Simulation summary

rev-vdW-DF2 predicts that a two-dimensional structure of molysite (FeCl3) (2 layers) (remark: not the ground state) has an E_vac − E_VBM of 7.36 eV.
PBE+D3(BJ) predicts that a sheet of HfSnS4 (space group P2/m) (2 layers) has an energy of cleavage of 0.36 J/m2.
optB88-vdW predicts that a neutral N monovacancy in hexagonal ZrN (space group P6_3/mmc) (36-atom cell, Zr-rich) (remark: doubtful: it includes the strain energy of another functional's geometry) has a formation enthalpy of -0.12 eV.
SCAN predicts that Te substituting for Sb in LiSrSb (space group Pnma) (1 in 8) (remark: doubtful: it includes the strain energy of another functional's geometry) has an energy of substitution of -0.09 eV.
GGA-PBEsol predicts that trigonal CoNi2Al3 (space group P-3m1) has a unit cell dimension a of 4.040 Å, a c-axis length of 4.949 Å, a theoretical density of 6.108 g/cm^3, an average nearest-neighbour interatomic distance of 2.456 Å and a min. internuclear distance of 2.447 Å.
r2SCAN+D3(BJ) gives orthorhombic Sn7ZnO8 (space group Pmm2) a unit cell dimension a of 3.815 Å, a b of 7.561 Å and a c-axis length of 9.519 Å.
GGA-PBE gives tetragonal SrCu2Ge2 (space group I4/mmm) (remark: doubtful: it includes the strain energy of another functional's geometry) a formation energy per atom of -0.37 eV/atom.
r²SCAN gives monoclinic Ru2GeSi (space group P2_1) an average volume per atom of 13.7 Å³/atom.